Simulation summary

Formula; Space group; Case; experiment; Method; Remark; Theoretical bandgap energy [eV]
CS2; P42/mnm; at 6 GPa; -; rVV10; -; 1.53
PbCdS2; P3m1; on the lattice of PbCdSe2; -; DFT-PBEsol; doubtful: a control may not isolate what it is meant to, or may not be quite as described; 1.29
InV₂FeN; P4/mmm; at the lattice parameters of FeCo₂InN; -; PBEsol+DMFT; -; 0.00
Au₃CuNi₂Pt₆Ir₄; P1; under 6 GPa pressure; -; DFT-HSE06; -; 0.00
MoZn₂O₄; C2/c; -; -; GLLB-SC; doubtful: the cell may not be fully relaxed; 1.22
CdRb₂GeSe₄; I4̄; I4̄-type order, 33% pairs of dissimilar atoms; -; DFT-PBEsol; doubtful: it relaxed to a cell whose proportions differ from the given one's by over 8%; 0.44
C₁₈H₁₆O₂; P2₁/c; -; -; RS-DDH; -; 4.81
C16H4F6N2S2; P-1; -; -; r²SCAN+D3(BJ); -; 2.38
Mo3Se4Te2; P3m1; at 1 GPa; -; HSE06+D3; -; 0.92
C3H12AlN; R3m; -; -; HISS; -; 7.28
MnB; Cmcm; -1.6% biaxial strain in the (010) plane; unstrained MnB (Pnma): band gap = 0 eV (a metal, no gap); PBEsol+SOC; -; 0.00
TiWS₂Se₂; P3m1; at the lattice parameters of WZrS₂Se₂; -; r²SCAN+rVV10; -; 0.00
Ba3SnO4; Pmm2; -; -; revM06; -; 3.27
ScTa2Ga4; I4/mmm; on the lattice of ScV2Ga4; -; DFT-HSE06; -; 0.00
C13H10N4O5; C2; -; -; optB86b-vdW; -; 1.86
C₁₀H₁₂Br₂CuN₄O₂; P1̄; -; -; HSE06+D3(BJ); -; 2.56